Calculated properties

Compound & Symmetry & System & Functional & Remark & Result \\
\hline
a-La2O3/a-SiO2 interface with a nearby oxygen vacancy & - & distance to interface 1 = 2.4 Å, in a-La2O3, La coordination number 3 & HISS & one site in one model; the glass itself may hold the carrier; not converged with the cell's size; a broken-symmetry spin state; the same calculation in HSE06 missed its lab check & transition level above valence band of amorphous La2O3 (-1/-2) 5.24 eV \\
intermediate of the gas-phase ligand exchange Ta(N(CH3)2)5 + BH3 → TaH(N(CH3)2)4 + BH2N(CH3)2 & - & 2S+1 = 1, both reactant-side and product-side bonds present & ωB97M-V//ωB97X-D3(BJ) & not checked against measurements & enthalpy at 298 K relative to the separated reactants -176.1 kJ/mol \\
Si/Ti-terminated TiSi(210) with F in a subsurface interstitial position & - & axes b < c < a, the most weakly bound atom of an adsorbed layer of 10.3 F atoms/nm² (10 per cell), with the others left on the surface, most stable site up to 2.15 Å deep & BEEF-vdW on rescaled rev-vdW-DF2 geometries & the same calculation in rev-vdW-DF2 missed its lab check on pure metals; metastable, as a structure with a displaced host atom lies over 1 eV lower; reference state: metastable, as a structure with a displaced host atom lies lower & energy relative to F on the surface 2.40 eV \\
H-covered Ge(001)-2×1 & - & neutral N atom on Ge's site, 1.28 nm² slab cell & rev-vdW-DF2//r2SCAN+rVV10 & r2SCAN+rVV10 missed its lab check; includes a rearrangement of the surface; its electronic state is in doubt; may include the trapping of the dopant's carrier & segregation energy from the ninth atomic layer to the second atomic layer (negative if favourable) -0.53 eV \\
Ge(100)-(2×1), with one H on each dimer atom & - & F atom (bonded to Ge of the surface; F-surface Ge 1.79 Å) of reacted XeF2 (split into Xe (with no bond to the surface) and 2 × F (on Ge)), coverage 0.78 per nm² & r2SCAN on r2SCAN+rVV10 geometries & other products may be lower & Bader charge of F (ground state) -0.75 e; Bader charge of F (with the core hole, counting its charge) -0.02 e; adsorbate's gain of Bader electrons with the core hole (which overstates the charge transfer) 0.24 \\
diamond (C) & - & silicon at a substitutional site next to a monovacancy (SiC–VC), charge 0, spin 1, about D3d symmetry, nucleus: Si with 6 C at 1.98 to 1.99 Å, part of the defect, 1.98 Å from the atom with the most spin & r2SCAN on HSE06 geometries & the isotropic part lacks core polarization & isotropic ²⁹Si hyperfine coupling a 75.2 MHz; axial ²⁹Si hyperfine coupling b (A∥ = a + 2b) -1.19 MHz \\
amorphous In-Zn oxide (In:Zn = 2:1) & - & O atom (bonded to 4 In at 2.10 to 2.28 Å), defect-free, quenched sample 6 & r2SCAN & such values missed their lab check; a learned potential made the glass & quadrupole coupling C_Q of ¹⁷O -1.11 MHz; field-gradient asymmetry η 0.46 \\
H_i near the a-HfO2/a-SiO2 interface & - & z = 4.0 Å into a-HfO2 (z = 0 at interface 1), nearest bonded atoms 1 O at q = +2 and 3 Hf at q = -1 & r2SCAN & one site in one model; shallow levels aren't counted; its depth differs with its charge & stable charge with the Fermi level at the VBM of amorphous HfO2 1 e; stable charge with the Fermi level at the CBM of amorphous HfO2 -1 e \\
Si(110) with a single hydrogen atom chemisorbed on each first-layer silicon atom & - & etch step (*Si)(*SiH)2Si(NH2) + HF(g) → (*Si)(*SiH)SiF(NH2) + *SiH2 (HF breaking the Si-Si chain bond), periodic slab with a lateral area of 1.25 nm² & RPBE//r2SCAN+rVV10 & r2SCAN+rVV10 missed its lab check on barriers & activation barrier (from the adsorbed state) 2.15 eV; transition-state energy (relative to the separated reactants) 1.81 eV; reverse barrier 1.29 eV \\
interstitial O in amorphous In-Ga-Zn-O with an In:Ga:Zn atomic ratio of 2:1:2 & - & where the defect of charge 0 is a peroxide species, first O coordinated to Ga at 1.88 Å and In at 2.24 Å, second to In at 2.19 and 2.24 Å, EF at the bottom of the conduction band, with respect to 1/2 O2 & HISS & a learned potential made the glass; not checked against measurements, and a related check on crystals missed; one site in one model; includes a lasting rearrangement of the glass & formation energy (charge -2) -1.63 eV \\
Al8 As7 Sb1 & F-43m, no. 216 & chlorine in an interstitial position (Cl_i), ordered alloy & HSE06 & - & distance from the Cl atom to its nearest neighbour, Al (charge +1) 2.21 Å; distance from the Cl atom to its nearest neighbour, Al (charge -1) 2.44 Å \\
InP(110) slab, initially bare, with Cl surface coverage of 10.9 atoms per square nanometre & - & lateral cell area of 1.47 nm² & r2SCAN+rVV10 & a rebuilt layer, which a real surface needn't reach; from a provisional projection & mean ICOHP of the intact back bonds to P after the modification (surface In bonded to 1 Cl of the added atoms) -4.63 eV \\
decomposition Mo((CH3)3CN)2(N(CH3)2)2(a) → Mo(CH3C(CH2)(CH3)N)((CH3)3CN)(N(CH3)2)2(a) + H(a) on pre-covered Mo(321), 5.4 CO nm⁻² & - & simulation cell of 1.67 nm² in the surface plane & RPBE//rev-vdW-DF2 & the reactant is unbound in this method, so this means little & activation barrier from the adsorbed reactant 0.72 eV \\
Hf1 O4 Zr1 & Pc, no. 7 & carbon-on-oxygen substitution next to a gallium-on-hafnium substitution (CO–GaHf), polar orthorhombic phase, Hf and Zr in alternate (001) planes, charge 0, spin 1/2, on the O site with 2 Hf and 1 Zr at a mean 2.11 Å, about C1 symmetry, nucleus: Zr with 7 O at 2.08 to 2.24 Å, 3.1 Å from the atom with the most spin & DD-PBE0 on HSE06 geometries & this charge is never the stable one; the isotropic part is numerically unsure by about 3 MHz; the isotropic part lacks core polarization & isotropic ⁹¹Zr hyperfine coupling a -14.3 MHz \\
bare cubic TaN(100), distorted & - & O atom (in ClMoO2; bonded to Mo, and to Ta of the surface; one of 2 alike) of the adsorbed product of the step MoO2Cl2 → MoO2Cl* + Cl*, coverage 0.65 per nm² & PBEsol ΔSCF on r2SCAN+rVV10 geometries & not checked against measurements; the thin slab distorts; the surface is metastable, as it has a lower form; the program warned about the relaxation's electronic state; the slab is probably too thin, so it may be 0.4 eV off; the product may have lower forms & core-level O 1s binding-energy shift (relative to O bonded to Mo in gaseous MoO2Cl2, after adding the adsorbate-free surface's work function) -4.75 eV \\
T-phase (P42/nmc) HfO2 (110) film with 6 layers of metal ions and vacuum on both sides & - & reference cell for hkl: 3.6 × 3.6 × 5.2 Å, adsorbate loading per face: 2 NH3 per 26 Å² & r2SCAN+rVV10 & not checked against measurements; it may have no barrier to the lower form; only metastable & polar displacement of the cations relative to the anions in the film's middle (in-plane magnitude) 0.027 Å; polar displacement of the cations relative to the anions in the film's middle (out-of-plane magnitude) 0.000 Å \\